Computed values

Task: estimate the r²SCAN result for TiCoCuGa in F$\bar{4}$3m.
Answer: electrons per atom (filled shells, Ti 3d) 3.0, band centre from the Fermi level (filled shells, Ti 3d) -2.27 eV, electrons per atom (filled shells, Co 3d) 7.8, band centre from the Fermi level (filled shells, Co 3d) -2.41 eV, electrons per atom (filled shells, Cu 3d) 9.6 and band centre from the Fermi level (filled shells, Cu 3d) -3.92 eV

Task: estimate the r²SCAN result for YMg$_2$Au$_4$Sn in R$\bar{3}$m.
Answer: electrons per atom (filled shells, Sn 5p) 3.3 and band centre from the Fermi level (filled shells, Sn 5p) -3.51 eV

Q: What does r²SCAN give for Ti$_4$InAlC$_2$ in P$\bar{6}$m2?
A: The electrons per atom (filled shells, Al 3p) is 2.3, the band centre from the Fermi level (filled shells, Al 3p) is -2.43 eV, the electrons per atom (filled shells, C 2p) is 3.4 and the band centre from the Fermi level (filled shells, C 2p) is -3.45 eV.

Q: What does r²SCAN give for Sr$_2$Rh$_3$Zn in R$\bar{3}$m?
A: The electrons per atom (filled shells, Rh 4d) is 8.7, the band centre from the Fermi level (filled shells, Rh 4d) is -1.73 eV, the electrons per atom (filled shells, Zn 3d) is 10 and the band centre from the Fermi level (filled shells, Zn 3d) is -7.05 eV.